Task: estimate the r2SCAN+rVV10 result for a Br atom (bonded to Hf, and to 3 Ru of the surface; one of 2 alike) of intact adsorbed HfBr4 on Ru(0001) with one hcp-bound O atom per four top-layer Ru atoms (2×2 periodicity) (coverage 0.99 × 10¹⁴ cm⁻²) (remark: partly dissociated, with a bond stretched by over 18%; a bond of the surface opens).
Answer: interatomic distance between bonded Br and Hf atoms 2.93 Å, length of the shortest bond from bromine to surface ruthenium 2.60 Å, length of the longest bond from bromine to surface ruthenium 2.84 Å and z − z(top heavy atom of the adsorbate-free surface) 1.1 Å

Task: estimate the r2SCAN+rVV10 result for a Br atom (in Br3Hf; bonded to Hf; accepting an H bond from N; one of 2 alike) of reacted HfBr4 (split into Br3Hf (on N) and Br (on Si)) on amorphous Si3N4 surface with 4.3 NH2 and 4.3 NH groups per nm² (coverage 0.86 × 10¹⁴ cm⁻²) (remark: one small patch, and a learned potential made the glass; the surface is metastable, as it has a lower form; other products may be lower).
Answer: interatomic distance between bonded Br and Hf atoms 2.51 Å, H···acceptor distance of the hydrogen bond accepted from N 2.53 Å and z − z(top heavy atom of the adsorbate-free surface) 1.4 Å